First-principles data

r2SCAN predicts that orthorhombic Eu3BeO5 [Pnma, no. 62] has an ε_2^inter(0.5 eV) of 6.3, an ε_2^inter(0.75 eV) of 1.9, an ε_2^inter(1 eV) of 0.87, an ε_2^inter(1.25 eV) of 0.44, an ε_2^inter(1.5 eV) of 0.20 and an ε_2^inter(2 eV) of 0.15.
r2SCAN gives V5Fe [Cmmm] an ε_2^inter(3 eV) of 21 and an ε_2^inter(5 eV) of 9.8.
r2SCAN gives monoclinic NiCu2Zn [C2/m, no. 12] an ε_2^inter(3 eV) of 9.6 and an ε_2^inter(5 eV) of 7.9.
r2SCAN predicts that Sc4TiPt5 [P4/mmm] has an ε_2^inter(0.5 eV) of 103, an ε_2^inter(0.75 eV) of 34, an ε_2^inter(1 eV) of 21, an ε_2^inter(1.25 eV) of 14, an ε_2^inter(1.5 eV) of 9.9 and an ε_2^inter(2 eV) of 6.8.
r2SCAN gives orthorhombic LuAu3 [Pmmn, no. 59] an ε_2^inter(0.5 eV) of 66, an ε_2^inter(0.75 eV) of 62, an ε_2^inter(1 eV) of 30, an ε_2^inter(1.25 eV) of 22, an ε_2^inter(1.5 eV) of 17 and an ε_2^inter(2 eV) of 15.
r2SCAN gives orthorhombic La2Ni2ZnGa3 [Cmmm, no. 65] an ε_2^inter(0.5 eV) of 46, an ε_2^inter(0.75 eV) of 44, an ε_2^inter(1 eV) of 28, an ε_2^inter(1.25 eV) of 21, an ε_2^inter(1.5 eV) of 21 and an ε_2^inter(2 eV) of 15.
r2SCAN gives orthorhombic ZrPd2Pt5 [Fmmm, no. 69] an ε_2^inter(0.5 eV) of 97, an ε_2^inter(0.75 eV) of 69, an ε_2^inter(1 eV) of 59, an ε_2^inter(1.25 eV) of 53, an ε_2^inter(1.5 eV) of 45 and an ε_2^inter(2 eV) of 29.
r2SCAN+rVV10 predicts that orthorhombic BaAu2AlSe4 [I222, no. 23] has an ε_2^inter(3 eV) of 3.8 and an ε_2^inter(5 eV) of 7.8.
r2SCAN predicts that orthorhombic Zr3Ga5 [Cmcm, no. 63] has an ε_2^inter(3 eV) of 18 and an ε_2^inter(5 eV) of 13.
r2SCAN predicts that orthorhombic Pt2CuZn8 [Immm, no. 71] has an ε_2^inter(0.5 eV) of 100, an ε_2^inter(0.75 eV) of 49, an ε_2^inter(1 eV) of 39, an ε_2^inter(1.25 eV) of 30, an ε_2^inter(1.5 eV) of 24 and an ε_2^inter(2 eV) of 15.
r2SCAN predicts that hexagonal YNi4B [P6/mmm, no. 191] has an ε_2^inter(0.5 eV) of 75, an ε_2^inter(0.75 eV) of 65, an ε_2^inter(1 eV) of 44, an ε_2^inter(1.25 eV) of 32, an ε_2^inter(1.5 eV) of 29 and an ε_2^inter(2 eV) of 25.
r2SCAN predicts that Nb2VW2Mo4 [C2/m] has an ε_2^inter(3 eV) of 21 and an ε_2^inter(5 eV) of 20.
r2SCAN predicts that orthorhombic Y2NiPd [Pmn21, no. 31] has an ε_2^inter(0.5 eV) of 45, an ε_2^inter(0.75 eV) of 51, an ε_2^inter(1 eV) of 32, an ε_2^inter(1.25 eV) of 27, an ε_2^inter(1.5 eV) of 23 and an ε_2^inter(2 eV) of 18.
r2SCAN gives tetragonal Cu2Au5Zn [I4/mmm, no. 139] an ε_2^inter(0.5 eV) of 83, an ε_2^inter(0.75 eV) of 29, an ε_2^inter(1 eV) of 15, an ε_2^inter(1.25 eV) of 8.3, an ε_2^inter(1.5 eV) of 5.5 and an ε_2^inter(2 eV) of 5.2.
r2SCAN gives orthorhombic Ag3Te2Se [Immm, no. 71] an ε_2^inter(3 eV) of 0.59 and an ε_2^inter(5 eV) of 7.2.
r2SCAN predicts that monoclinic ScPd8Bi2 [C2/m, no. 12] has an ε_2^inter(3 eV) of 15 and an ε_2^inter(5 eV) of 7.1.
r2SCAN predicts that ErAu3 [Pmmn] has an ε_2^inter(0.5 eV) of 67, an ε_2^inter(0.75 eV) of 71, an ε_2^inter(1 eV) of 37, an ε_2^inter(1.25 eV) of 24, an ε_2^inter(1.5 eV) of 18 and an ε_2^inter(2 eV) of 15.
r2SCAN gives rhombohedral IrPt3Sb8 [R-3, no. 148] an ε_2^inter(3 eV) of 23 and an ε_2^inter(5 eV) of 9.3.
r2SCAN gives tetragonal Sc4CuIn3 [P4/mmm, no. 123] an ε_2^inter(0.5 eV) of 45, an ε_2^inter(0.75 eV) of 30, an ε_2^inter(1 eV) of 22, an ε_2^inter(1.25 eV) of 23, an ε_2^inter(1.5 eV) of 19 and an ε_2^inter(2 eV) of 16.
r2SCAN predicts that tetragonal Ba2Ga7Ge [P-4m2, no. 115] has an ε_2^inter(0.5 eV) of 39, an ε_2^inter(0.75 eV) of 28, an ε_2^inter(1 eV) of 26, an ε_2^inter(1.25 eV) of 27, an ε_2^inter(1.5 eV) of 29 and an ε_2^inter(2 eV) of 24.
r2SCAN predicts that tetragonal V2CoPtH [P4/mmm, no. 123] has an ε_2^inter(0.5 eV) of 61, an ε_2^inter(0.75 eV) of 52, an ε_2^inter(1 eV) of 46, an ε_2^inter(1.25 eV) of 40, an ε_2^inter(1.5 eV) of 36 and an ε_2^inter(2 eV) of 35.
r2SCAN predicts that orthorhombic CaPdZn2 [Pnma, no. 62] has an ε_2^inter(0.5 eV) of 72, an ε_2^inter(0.75 eV) of 53, an ε_2^inter(1 eV) of 36, an ε_2^inter(1.25 eV) of 27, an ε_2^inter(1.5 eV) of 21 and an ε_2^inter(2 eV) of 14.
r2SCAN predicts that hexagonal Sc4GeC2Bi [P-6m2, no. 187] has an ε_2^inter(3 eV) of 9.9 and an ε_2^inter(5 eV) of 8.6.
r2SCAN predicts that Sc3RuAg2 [P4/mmm] has an ε_2^inter(0.5 eV) of 45, an ε_2^inter(0.75 eV) of 20, an ε_2^inter(1 eV) of 16, an ε_2^inter(1.25 eV) of 20, an ε_2^inter(1.5 eV) of 14 and an ε_2^inter(2 eV) of 14.